First-principles data

rhombohedral Sr4Ba in R-3m; DFT (r2SCAN); DOS at E_F 1.04 per eV per atom
monoclinic PuTlRb2Se4 in P2/m; r2SCAN+rVV10; DOS at E_F 0.29 per eV per atom
orthorhombic MnNbB2 in Pnma; DFT (r2SCAN); DOS at E_F 0.35 per eV per atom
orthorhombic SnGeS2 in Pmm2; DFT (r2SCAN); DOS at E_F 0.022 per eV per atom
tetragonal Pt2Rh5Mn in I4/mmm; DFT (r2SCAN); DOS at E_F 1.21 per eV per atom
hexagonal Ga3Rh2Sr in P6/mmm; DFT (r2SCAN); DOS at E_F 0.51 per eV per atom
rhombohedral Y2TeS in R3m; r2SCAN+rVV10; DOS at E_F 0.088 per eV per atom
orthorhombic AlGa2Y2 in Immm; DFT (r2SCAN); DOS at E_F 0.61 per eV per atom
orthorhombic Ga2PdCaSi in Cmcm; DFT (r2SCAN); DOS at E_F 0.30 per eV per atom
monoclinic Sn5Co3Sb in P2/m; DFT (r2SCAN); DOS at E_F 0.45 per eV per atom
rhombohedral Y8C3Se4S in R-3m; DFT (r2SCAN); DOS at E_F 0.23 per eV per atom
orthorhombic AlInCa2 in Amm2; DFT (r2SCAN); DOS at E_F 0.41 per eV per atom
monoclinic PtFe3As4 in Pm; DFT (r2SCAN); DOS at E_F 0.44 per eV per atom
trigonal GaInLa in P3m1; DFT (r2SCAN); DOS at E_F 0.49 per eV per atom
tetragonal AuIrNi in P4/nmm; DFT (r2SCAN); DOS at E_F 0.77 per eV per atom
Cu3Ga4 in C2/m; DFT (r2SCAN); DOS at E_F 0.33 per eV per atom